Calculated properties

Formula & Case & Theory & Remark & Result \\
\hline
amorphous SiO2 with 4.1 OH per nm² & reaction [C2H3O2]* + HfCp(NMe2)3 → NMe2* + [C2H3O2]Hf(C5H5)(NMe2)2 (HfCp(NMe2)3 = (cyclopentadienyl)tris(dimethylamido)hafnium) at a full inhibitor layer of acetic acid (bound by AcOH + OH* → C2H3O2* + H2O; 3.4 per nm²), 1.45 nm² cell, gas at 10 Pa & transition-state theory on optB88-vdW//r2SCAN+rVV10 & not checked against measurements; an unconfirmed saddle; one patch of a glass that a learned potential made; the separated products may be too high; the slab has a lower form; with estimated vibrations & lg(r_net / s⁻¹) per site, competing pathways excluded, T = 150 °C -5.7; lg(r_net / s⁻¹) per site, competing pathways excluded, T = 250 °C -5.6; lg(r_net / s⁻¹) per site, competing pathways excluded, T = 350 °C -5.5 \\
amorphous Si3N4 surface with 4.3 NH2 nm⁻² and 4.3 NH nm⁻² & reaction N-H* + GeH4 → N-GeH3* + H2, at a gas pressure of 10 Pa, in a 1.16 nm² simulation cell & transition-state theory on HSE06-D3(BJ)//r2SCAN+rVV10 & r2SCAN+rVV10 missed its lab check on sticking probabilities; its edge-sharing tetrahedra may be unusually reactive; one patch of a glass that a learned potential made; the slab has a lower form & lg(r_net / s⁻¹) per site, competing pathways excluded, T = 150 °C -16.7; lg(r_net / s⁻¹) per site, competing pathways excluded, T = 250 °C -13.4; lg(r_net / s⁻¹) per site, competing pathways excluded, T = 350 °C -11.1; lg(r_net / s⁻¹) per site, competing pathways excluded, T = 450 °C -9.4 \\